DFT results

| formula | symmetry | system | method | remark | result |
|---|---|---|---|---|---|
| RuAl | Pm-3m | P at a vacancy trap on the Al sublattice, P coordinated by 8 Ru and 6 Al | RPBE on rescaled r2SCAN geometries | not checked against measurements; the lone vacancy reconstructs, with one Ru atom moved from its own site to a site of Al | Eb of interstitial P to the vacancy (no ZPE, Eb > 0 for attraction) 6.32 eV; zero-point-corrected vacancy binding energy E_bind of interstitial P (ZPE from r2SCAN, positive when binding is favorable) 6.37 eV |
| freestanding (010)-oriented HfO2 thin film 6 cation layers thick, cut from the ferroelectric orthorhombic Pca2_1 phase | - | polarization axis c, -3% applied biaxial strain, adsorbate-free | r2SCAN+rVV10 | not checked against measurements | E_surf (mean of both faces, relative to the equally strained crystal) 2.4 J m⁻²; excess energy over the strain-free bulk monoclinic polymorph (P21/c) 741.3 meV per cation; parent-crystal energy at the film's strain, referenced to the bulk monoclinic P21/c phase at zero strain 129.2 meV per cation; magnitude of the vacuum-level step across the film 0.00 eV |
| Cu | Fm-3m | Ru_Cu-B_i pair, supercell size: 108 sites | r²SCAN | - | d(Ru–B) in the lowest-energy structure found 1.91 Å |
| wurtzite ZnO | P63mc | Al on Zn's site next to a vacancy of Zn, in its lowest form at each charge | HSE | not checked against measurements | (−1/0) charge transition level above the VBM 0.83 eV; pressure dependence of the (0/-1) level above EV, d(ET − EV)/dP -12 meV/GPa; pressure coefficient of the depth of the (0/-1) charge transition level below the conduction band edge 28 meV/GPa |